Computed values

I loss from MoI4* to give MoI3* and I* on the Si-terminated (112) facet of tetragonal-phase MoSi2 already carrying 7.3 H adatoms per nm² (in-plane cell area 1.24 nm²) was studied in rev-vdW-DF2 (remark: the surface itself rearranges; the layer rearranges into a higher form than its reference, and a lower one may exist), where its d(Mo–I) at the transition state for the bond being cleaved equals 3.64 Å, its absolute value of the transition-state imaginary frequency, frozen slab equals 40 cm⁻¹, its Q_ads^TS (Bader, net) equals -0.87 e and its ZPE(TS) − ZPE(reactant state) equals -0.01 eV.